Task: estimate the HISS result for a (10-10) film of TaCrGe (about 12 Å thick (on the ordered crystal's own axes), with Nb for the outermost Ta).
Answer: electronic density of states near the Fermi level (within about 0.2 eV) 0.214 states/eV per atom, spin polarization ratio near the Fermi energy -6.34 % and largest local magnetic moment (spin contribution) 3.194 μB

Q: What does PBEsol give for the (001) surface of SrCaAg (C2/m) (21.7 Å film)?
A: The electronic density of states near the Fermi level (within about 0.2 eV) is 0.781 states/eV per atom.

Q: What does HSE06 give for a (11-20)-oriented Ni2Ru5 surface (R-3m, rhombohedral) (d_slab = 4.0 Å)?
A: The electronic density of states near the Fermi level (within about 0.2 eV) is 0.844 states/eV per atom.

Task: estimate the r2SCAN+SOC result for a (10-10)-oriented In3La3RhSn2 surface (P-62m, hexagonal) (d_slab = 13.3 Å).
Answer: electronic density of states near the Fermi level (within about 0.2 eV) 0.505 states/eV per atom

Q: What does HSE03 give for a 2D form of zirconium monochloride (P-3m1, trigonal) (2 layers thick)?
A: The electronic density of states near the Fermi level (within about 0.2 eV) is 0.510 states/eV per atom.

Task: estimate the PBEsol result for a (1 1 0)-oriented AsBiCa2 surface (P4/mmm, tetragonal) (d_slab = 12.5 Å).
Answer: electronic density of states near the Fermi level (within about 0.2 eV) 0.501 states/eV per atom

Task: estimate the HSE12s+SOC result for the (110) surface of CrB-type YGe (Cmcm) (11.8 Å film).
Answer: electronic density of states near the Fermi level (within about 0.2 eV) 0.590 states/eV per atom

Q: What does r2SCAN give for a (1 1 0)-oriented CuSr2 surface (I4/mmm, tetragonal) (d_slab = 8.0 Å)?
A: The electronic density of states near the Fermi level (within about 0.2 eV) is 0.945 states/eV per atom.

Task: estimate the r2SCAN result for a (11-20)-oriented AlMg2Pd4Y surface (R-3m, rhombohedral) (d_slab = 9.0 Å).
Answer: electronic density of states near the Fermi level (within about 0.2 eV) 0.450 states/eV per atom

Q: What does r2SCAN give for a (1 0 0)-oriented In6Mg2Sr surface (Immm, orthorhombic) (d_slab = 8.9 Å)?
A: The electronic density of states near the Fermi level (within about 0.2 eV) is 0.422 states/eV per atom.

Q: What does PBEsol give for a (1 1 0)-oriented PdTiZr surface (I4mm, tetragonal) (d_slab = 11.2 Å)?
A: The electronic density of states near the Fermi level (within about 0.2 eV) is 1.116 states/eV per atom.

Q: What does HSE06 give for LaPSY (R3m, rhombohedral)?
A: The electronic density of states near the Fermi level (within about 0.2 eV) is 0.292 states/eV per atom and the avg. Fermi velocity v_F is 8.042 10⁵ m/s.

Task: estimate the HSE06 result for a (1 0 0)-oriented AgPt4 surface (I4/m, tetragonal) (d_slab = 9.4 Å).
Answer: electronic density of states near the Fermi level (within about 0.2 eV) 0.839 states/eV per atom

Task: estimate the r2SCAN result for the (100) surface of PtPd6Au2 (C2/m) (12.5 Å film).
Answer: electronic density of states near the Fermi level (within about 0.2 eV) 1.501 states/eV per atom

Task: estimate the OFR2 result for AlIrSc2 (P4/mmm, tetragonal).
Answer: electronic density of states near the Fermi level (within about 0.2 eV) 0.473 states/eV per atom and avg. Fermi velocity v_F 4.918 10⁵ m/s

Q: What does HISS give for AsHgP (P3m1, trigonal)?
A: The electronic density of states near the Fermi level (within about 0.2 eV) is 0.064 states/eV per atom.

Q: What does r2SCAN give for NTa2Zr (P4/nmm, tetragonal)?
A: The electronic density of states near the Fermi level (within about 0.2 eV) is 0.616 states/eV per atom.

Task: estimate the MS-B86bl result for a (010)-cut slab of Ir2Ta (thickness ~12 Å, Au replacing the outermost Ir atoms).
Answer: electronic density of states near the Fermi level (within about 0.2 eV) 0.561 states/eV per atom

Task: estimate the r2SCAN result for a (0 1 0)-oriented CaGa2La2Ni4 surface (C2/m, monoclinic) (d_slab = 8.3 Å).
Answer: electronic density of states near the Fermi level (within about 0.2 eV) 0.803 states/eV per atom

Q: What does PBEsol give for the (100) surface of KNa2CrO4 (I-42m) (8.6 Å film)?
A: The electronic density of states near the Fermi level (within about 0.2 eV) is 0.549 states/eV per atom, the spin polarization ratio near the Fermi energy is 99.99 % and the largest local magnetic moment (spin contribution) is 0.968 μB.

Task: estimate the r2SCAN result for a (1 1 0)-oriented Heusler Au2InY surface (Fm-3m, cubic) (d_slab = 7.3 Å).
Answer: electronic density of states near the Fermi level (within about 0.2 eV) 0.459 states/eV per atom

Q: What does r2SCAN+SOC give for the (11-20) surface of Sr2LaRh (R3m) (4.1 Å film) (remark: doubtful: the cells may differ in a second way, such as a distortion that only some of them made, so their differences needn't come from the stated change)?
A: The electronic density of states near the Fermi level (within about 0.2 eV) is 1.227 states/eV per atom.

Q: What does HSE06 give for the (001) surface of HfTiN (C2/m) (14.5 Å film)?
A: The electronic density of states near the Fermi level (within about 0.2 eV) is 0.543 states/eV per atom.

Q: What does PBEsol give for a (1 0 0)-oriented orthorhombic FeLuO3 surface (d_slab = 5.5 Å)?
A: The electronic density of states near the Fermi level (within about 0.2 eV) is 0.534 states/eV per atom and the spin polarization ratio near the Fermi energy is -64.91 %.

Task: estimate the HSE06 result for a (0 0 1)-oriented Ni4P2Yb surface (P4_2/mnm, tetragonal) (d_slab = 7.1 Å).
Answer: electronic density of states near the Fermi level (within about 0.2 eV) 0.617 states/eV per atom

Task: estimate the r2SCAN+SOC result for the (100) surface of WTiSiGe3 (C2) (8.4 Å film).
Answer: electronic density of states near the Fermi level (within about 0.2 eV) 0.439 states/eV per atom

Task: estimate the PBEsol result for a (1 1 0)-oriented Br4F2Rb2Ta surface (C2/m, monoclinic) (d_slab = 11.9 Å).
Answer: electronic density of states near the Fermi level (within about 0.2 eV) 0.500 states/eV per atom

Q: What does PBEsol give for a (1 1 1)-oriented In3Yb surface (Pm-3m, cubic) (d_slab = 5.3 Å) (remark: doubtful)?
A: The electronic density of states near the Fermi level (within about 0.2 eV) is 0.757 states/eV per atom.

Q: What does v2-sregTM give for a (1 0 0)-oriented Ag8AuPt2 surface (C2/m, monoclinic) (d_slab = 21.0 Å)?
A: The electronic density of states near the Fermi level (within about 0.2 eV) is 0.341 states/eV per atom.

Task: estimate the HISS result for a (001)-cut slab of Ge4Ir2Ni (thickness t ≈ 11 Å (ordered-cell indices)).
Answer: electronic density of states near the Fermi level (within about 0.2 eV) 0.334 states/eV per atom

Task: estimate the r2SCAN+D3(BJ)-ATM+SOC result for a (11-20)-oriented MoTaW4 surface (P-3m1, trigonal) (d_slab = 11.2 Å).
Answer: electronic density of states near the Fermi level (within about 0.2 eV) 0.569 states/eV per atom

Task: estimate the r2SCAN+SOC result for Ca2Pd3Sb2 (C2/m).
Answer: electronic density of states near the Fermi level (within about 0.2 eV) 0.403 states/eV per atom